Simulation summary

formula & space group & case & functional & remark & result & measured \\
\hline
SnGeSi6O16 & C2, No. 5 & - & r2SCAN meta-GGA & doubtful: it includes the strain energy of another functional's geometry & energy of mixing from GeSi3O8 and SnSi3O8 in the C2 structure 0.975 meV/atom & - \\
Zn2SnSiN4 & Pc, No. 7 & - & PET-MAD-S 1.6 (machine-learned potential) & - & formation energy -0.51 eV/atom & - \\
α-Cr2O3 & - & - & PW91 & - & largest spin moment on one atom 2.573 μB & ordered moment 2.8 μB (corundum, for Cr, neutron diffraction) \\
CaAl2Si2 & P-3m1, No. 164 & - & DFT-LDA & - & density of states within about 0.2 eV of the Fermi level 0.145 states/eV per atom & - \\
Co2AlFe & P4/mmm, No. 123 & - & EAM (force field) & - & volume 12.1 Å³/atom & - \\
EuRu4P12 & Im-3, No. 204 & neutral Eu self-interstitial, simulation box of 34 atoms & DFT-LDA & - & net spin moment of the cell 18.6 μB; largest spin moment on one atom 6.554 μB & - \\
Ba3TaTi2O9 & P2/m, No. 10 & Bi-for-Ti substitution, on 1 of 4 sublattice sites & r2SCAN meta-GGA & doubtful & density of states within about 0.4 eV of the Fermi level 0.154 states/eV per atom & - \\
Ga3P2As & P3m1, No. 156 & (11-20) face, 5.8 Å thick & DFT (PBEsol) & - & mean distance to the nearest neighbour 2.355 Å; distance between the film's outermost nuclei 4.532 Å; shortest distance between two atoms 2.319 Å & - \\
TaRe & Cmmm, No. 65 & neutral Re-on-Ta antisite, simulation box of 32 atoms & DFT-LDA & - & density of states within about 0.4 eV of the Fermi level 0.583 states/eV per atom & - \\
ZnSe & - & (110) thin film, ~8 Å thick, outermost Se replaced by S & revTPSS & - & calculated band gap 2.17 eV & - \\
Ta3C2Si & P63/mmc, No. 194 & B-for-C substitution, doped with 25% boron & DFT (PBE) & - & density of states within about 0.4 eV of the Fermi level 0.384 states/eV per atom & - \\
TaWO3 & Cm, No. 8 & - & PET-MAD-S 1.6 (machine-learned potential) & - & bulk modulus 221 GPa & - \\